compound & space group & system & functional & work function Φ [eV] \\
\hline
Ti$_5$Ga$_3$B & P6$_3$/mcm & (11$\bar{2}$0) surface & r²SCAN & 4.5 \\
Tb2Ni2Zn & Immm & (112) surface, no spin & r²SCAN & 3.4 \\
Nb$_5$W$_3$ & R$\bar{3}$m & (10$\bar{1}$1) surface & r²SCAN & 3.5 \\
La2PtSi2 & C2/m & (112) surface & r²SCAN & 3.1 \\
PrNi$_2$Sn$_2$ & I4/mmm & (105) surface, no spin & r²SCAN & 3.7 \\
Ca$_2$Ni$_7$P$_4$ & Pmn2$_1$ & (010) surface, no spin & r²SCAN & 3.0 \\
PtZn$_3$ & I4/mmm & (112) surface & r²SCAN & 4.7 \\
Ru$_2$FeSi & Fm$\bar{3}$m & (331) surface & r²SCAN & 4.5 \\